Formula; Case; Theory; Remark; Result
chlorine-on-oxygen substitutional defect in amorphous indium-gallium-zinc oxide (In:Ga:Zn molar ratio of 1:3:2); charge +1, as a chloride ion, with Cl bonded to Ga at 2.24 Å, Zn at 2.47 Å; r²SCAN; a learned potential made the glass; "harmonic wavenumber of the highest localised defect vibration (host immobilised) 297 cm-1; Bader charge on that Cl atom -0.64 e"
chlorine-on-oxygen substitutional defect in amorphous indium-gallium-zinc oxide (In:Ga:Zn molar ratio of 1:1:4); charge +1, as a chloride ion, with Cl bonded to Zn at 2.36 Å, Zn at 2.44 Å, Zn at 2.62 Å, Zn at 2.62 Å; r²SCAN; a learned potential made the glass; "harmonic wavenumber of the highest localised defect vibration (host immobilised) 242 cm-1; Bader charge on that Cl atom -0.67 e"
nitrogen-on-oxygen substitutional defect in amorphous indium-gallium-zinc oxide (In:Ga:Zn molar ratio of 2:1:1); charge -1, as a nitride ion, with N bonded to Zn at 1.91 Å, In at 2.12 Å, In at 2.14 Å, In at 2.15 Å; r²SCAN; a learned potential made the glass; "harmonic wavenumber of the highest localised defect vibration (host immobilised) 629 cm-1; Bader charge on that N atom -1.53 e"
F on O's site in amorphous In-Zn oxide (In:Zn = 2:1); charge +1, as a fluoride ion, with F bonded to Zn at 2.13 Å, In at 2.22 Å, Zn at 2.36 Å, In at 2.47 Å; r²SCAN; a learned potential made the glass; "harmonic wavenumber of the highest localised defect vibration (host immobilised) 346 cm-1; Bader charge on that F atom -0.81 e"
N on O's site in amorphous In-Ga-Zn oxide (In:Ga:Zn = 3:1:2); charge -1, as a nitride ion, with N bonded to Zn at 1.91 Å, Zn at 1.99 Å, In at 2.17 Å, In at 2.22 Å; r²SCAN; a learned potential made the glass; "harmonic wavenumber of the highest localised defect vibration (host immobilised) 613 cm-1; Bader charge on that N atom -1.50 e"
fluorine-on-oxygen substitutional defect in amorphous indium-gallium-zinc oxide (In:Ga:Zn molar ratio of 2:1:2); charge -1, as a fluoride ion, with two electrons trapped near it, with F bonded to Zn at 1.91 Å, In at 2.29 Å, In at 2.29 Å; r²SCAN; "a learned potential made the glass; in a larger cell the conduction band may take its electrons"; "harmonic wavenumber of the highest localised defect vibration (host immobilised) 420 cm-1; Bader charge on that F atom -0.80 e"
fluorine-on-oxygen substitutional defect in amorphous indium-gallium-zinc oxide (In:Ga:Zn molar ratio of 1:3:6); charge -1, as a fluoride ion, with two electrons trapped near it, with F bonded to Ga at 1.86 Å, Zn at 2.23 Å, Zn at 2.33 Å; r²SCAN; "a learned potential made the glass; in a larger cell the conduction band may take its electrons"; "harmonic wavenumber of the highest localised defect vibration (host immobilised) 458 cm-1; Bader charge on that F atom -0.80 e"
F at an interstitial site in amorphous In-Ga-Zn oxide (In:Ga:Zn = 2:3:1 at. ratio); charge -1, as a fluoride ion, with F bonded to Ga at 1.90 Å, In at 2.32 Å, In at 2.39 Å; r²SCAN; a learned potential made the glass; "harmonic wavenumber of the highest localised defect vibration (host immobilised) 442 cm-1; Bader charge on that F atom -0.80 e"
Cl interstitial in amorphous In-Zn-O (In:Zn = 1:2); charge -1, as a chloride ion, with Cl bonded to Zn at 2.25 Å, Zn at 2.53 Å, In at 2.59 Å; r²SCAN; a learned potential made the glass; "harmonic wavenumber of the highest localised defect vibration (host immobilised) 304 cm-1; Bader charge on that Cl atom -0.67 e"
interstitial O in amorphous In-Ga oxide (In:Ga = 2:1); charge -2, as an oxide ion, with O bonded to Ga at 1.96 Å, In at 2.05 Å, In at 2.16 Å, In at 2.26 Å; r²SCAN; a learned potential made the glass; "harmonic wavenumber of the highest localised defect vibration (host immobilised) 617 cm-1; Bader charge on that O atom -1.28 e"
N on O's site in amorphous InGaZnO4 of low density (4.75 g/cm³); charge -1, as a nitride ion, with N bonded to Ga at 1.86 Å, Zn at 1.92 Å, In at 2.16 Å, In at 2.18 Å; r²SCAN; a learned potential made the glass; "harmonic wavenumber of the highest localised defect vibration (host immobilised) 715 cm-1; Bader charge on that N atom -1.56 e"
N dopant at the O site of amorphous Ga-Zn-O with cation ratio Ga:Zn = 2:1; charge -1, as a nitride ion, with N bonded to Ga at 1.88 Å, Ga at 1.91 Å, Ga at 1.92 Å, Zn at 1.98 Å; r²SCAN; a learned potential made the glass; "harmonic wavenumber of the highest localised defect vibration (host immobilised) 751 cm-1; Bader charge on that N atom -1.64 e"
N on O's site in amorphous In-Ga-Zn oxide (In:Ga:Zn = 4:2:3); charge -1, as a nitride ion, with N bonded to Zn at 1.97 Å, In at 2.10 Å, In at 2.14 Å, In at 2.16 Å; r²SCAN; a learned potential made the glass; "harmonic wavenumber of the highest localised defect vibration (host immobilised) 660 cm-1; Bader charge on that N atom -1.52 e"
F dopant at the O site of amorphous In-Zn-O with cation ratio In:Zn = 5:1; charge -1, as a fluoride ion, with two electrons trapped near it, with F bonded to Zn at 2.08 Å, In at 2.15 Å; r²SCAN; "a learned potential made the glass; the ion has left its site, so it's more like an interstitial near a neutral vacancy; in a larger cell the conduction band may take its electrons"; "harmonic wavenumber of the highest localised defect vibration (host immobilised) 340 cm-1; Bader charge on that F atom -0.81 e"
H2O/2OH defect from one additional water molecule in amorphous In-Ga-Zn-O (cation composition 1:1:2); charge 0, as two hydroxyls, with O bonded to Ga at 1.86 Å, In at 2.21 Å, and O bonded to Zn at 1.96 Å, Zn at 2.11 Å, In at 2.22 Å; r²SCAN; a learned potential made the glass; "harmonic wavenumber of the highest localised defect vibration (host immobilised) 3261 cm-1; average partial charge of that oxygen from Bader analysis -1.29 e"
fluorine-on-oxygen substitutional defect in amorphous indium-gallium-zinc oxide (In:Ga:Zn molar ratio of 10:1:1); charge +1, as a fluoride ion, with F bonded to In at 2.24 Å, In at 2.30 Å, In at 2.33 Å, In at 2.39 Å; r²SCAN; a learned potential made the glass; "harmonic wavenumber of the highest localised defect vibration (host immobilised) 333 cm-1; Bader charge on that F atom -0.81 e"
F on O's site in amorphous In-Ga-Zn oxide (In:Ga:Zn = 3:1:1); charge -1, as a fluoride ion, with two electrons trapped near it, with F bonded to Ga at 1.86 Å, In at 2.13 Å; r²SCAN; a learned potential made the glass; "harmonic wavenumber of the highest localised defect vibration (host immobilised) 493 cm-1; Bader charge on that F atom -0.78 e"
Cl dopant at the O site of amorphous Ga-Zn-O with cation ratio Ga:Zn = 1:2; charge -1, as a chloride ion, with two electrons trapped near it, with Cl bonded to Zn at 2.29 Å, Zn at 2.60 Å, Zn at 2.80 Å; r²SCAN; "a learned potential made the glass; the ion has left its site, so it's more like an interstitial near a neutral vacancy"; "harmonic wavenumber of the highest localised defect vibration (host immobilised) 278 cm-1; Bader charge on that Cl atom -0.69 e"
one added water molecule (whole or as two hydroxyls) in amorphous In-Ga oxide (In:Ga = 1:2); charge 0, as two hydroxyls, with O bonded to Ga at 1.92 Å, Ga at 2.12 Å, In at 2.48 Å, and O bonded to Ga at 1.98 Å, Ga at 1.98 Å; r²SCAN; a learned potential made the glass; "harmonic wavenumber of the highest localised defect vibration (host immobilised) 3732 cm-1; average partial charge of that oxygen from Bader analysis -1.29 e"
interstitial O in amorphous In-Ga-Zn oxide (In:Ga:Zn = 2:1:3); charge -2, as an oxide ion, with O bonded to Zn at 1.85 Å, Ga at 2.03 Å, In at 2.19 Å; r²SCAN; a learned potential made the glass; "harmonic wavenumber of the highest localised defect vibration (host immobilised) 557 cm-1; Bader charge on that O atom -1.26 e"
chlorine-on-oxygen substitutional defect in amorphous indium-gallium-zinc oxide (In:Ga:Zn molar ratio of 1:4:1); charge +1, as a chloride ion, with Cl bonded to Ga at 2.27 Å, Ga at 2.52 Å, Zn at 2.58 Å, Ga at 2.69 Å; r²SCAN; a learned potential made the glass; "harmonic wavenumber of the highest localised defect vibration (host immobilised) 325 cm-1; Bader charge on that Cl atom -0.66 e"
Cl interstitial in amorphous In-Ga-O (In:Ga = 3:1); charge -1, as a chloride ion, with Cl bonded to In at 2.58 Å, In at 2.63 Å, In at 2.69 Å, In at 2.95 Å; r²SCAN; a learned potential made the glass; "harmonic wavenumber of the highest localised defect vibration (host immobilised) 244 cm-1; Bader charge on that Cl atom -0.66 e"
substitutional chlorine impurity (Cl_O) in amorphous In2O3; charge +1, as a chloride ion, with Cl bonded to In at 2.52 Å, In at 2.73 Å, In at 2.95 Å; r²SCAN; a learned potential made the glass; "harmonic wavenumber of the highest localised defect vibration (host immobilised) 269 cm-1; Bader charge on that Cl atom -0.68 e"
N on O's site in amorphous Ga-Zn oxide (Ga:Zn = 1:5); charge -1, as a nitride ion, with N bonded to Ga at 1.83 Å, Zn at 1.88 Å, Zn at 1.96 Å, Zn at 1.99 Å; r²SCAN; a learned potential made the glass; "harmonic wavenumber of the highest localised defect vibration (host immobilised) 712 cm-1; Bader charge on that N atom -1.55 e"